monoclinic NaBi4Mg2O4F9 (C2/c) | a calculation of effective masses (r2SCAN on HSE06's structure, without spin-orbit coupling) | energy of the lowest opposite-spin conduction state above the conduction band minimum 0.00 eV | energy of the next band above the CBM at the same k-point, relative to the CBM 0.34 eV | minimum VB1–VB2 splitting over states near the VBM 0.04 eV | lowest hole effective mass in any crystal direction 5.50 m₀ | depth of the highest opposite-spin valence state below the valence band maximum 0.00 eV | VB1–VB2 splitting at the VBM 0.11 eV